DFT results

| crystal | symmetry | method | remark | formation energy from the elements [eV atom⁻¹] | measured |
|---|---|---|---|---|---|
| rhombohedral Al2NP | No. 160 | DFT-LDA | - | -0.85 | - |
| rhombohedral CRu4Si3 | No. 146 | PET-OMAD-S (machine-learned potential) | - | -0.29 | - |
| cubic Au3Cu | No. 221 | RPBE | - | -0.03 | Au3Cu (phase not stated): formation enthalpy = -16.1 kJ/mol (298 K) |
| 4H-tin(IV) sulfide | - | MACE-MPA-0+D3(BJ) (machine-learned potential) | - | -0.56 | SnS2 (CdI2 type, P-3m1): formation enthalpy = -148 kJ/mol |
| monoclinic CaH6Hf | No. 12 | PET-OMAD-S (machine-learned potential) | - | -0.43 | - |
| ZrTaSi4 | F222 | PBE+SOC | doubtful: it includes the strain energy of another functional's geometry | -0.49 | - |
| trigonal Pb2SeTe2Zn | No. 156 | optB88-vdW | doubtful: it includes the strain energy of another functional's geometry | -0.39 | - |
| orthorhombic BInNSb | No. 25 | r2SCAN meta-GGA | doubtful: it includes the strain energy of another functional's geometry | 0.23 | - |
| monoclinic PtSi4Ti2Zr | No. 6 | DFT (PBE) | doubtful: it includes the strain energy of another functional's geometry | -0.60 | - |
| tetragonal ILaS4Sc2 | No. 123 | DFT (PBEsol) | - | -1.83 | - |
| orthorhombic Co3NiRuSi10 | No. 44 | DFT-LDA | doubtful: it includes the strain energy of another functional's geometry | -0.53 | - |
| rhombohedral ordered NiGe0.25Si0.75 | No. 146 | TPSS | doubtful: it includes the strain energy of another functional's geometry | -0.38 | - |
| orthorhombic NiSi2Zr | No. 26 | MACE-MPA-0 (machine-learned potential) | - | -0.44 | - |
| orthorhombic Cu2Mn5NdO12 | No. 71 | PBE+U | - | -1.98 | - |
| LiLaGeP2 | Pmmm | DFT (PBEsol) | - | -0.78 | - |
| orthorhombic AgW | No. 65 | TPSS | doubtful: it relaxed to a cell whose proportions differ from the given one's by over 8% | 0.68 | - |